First-principles data

We ran r²SCAN+rVV10 on MgGeF4 (C2) and found that its elastic stiffness constant C11 is 48.1 GPa, its elastic stiffness constant C12 is 7.7 GPa, its elastic stiffness constant C13 is 13.3 GPa, its elastic stiffness constant C22 is 68.5 GPa, its elastic stiffness constant C23 is 23.8 GPa and its elastic stiffness constant C33 is 53.4 GPa. When ZrWCr (Imma) is calculated with DFT-r2SCAN, the elastic stiffness constant C11 is 242 GPa, the elastic stiffness constant C12 is 122 GPa, the elastic stiffness constant C13 is 92.3 GPa, the elastic stiffness constant C22 is 328 GPa, the elastic stiffness constant C23 is 134 GPa and the elastic stiffness constant C33 is 197 GPa.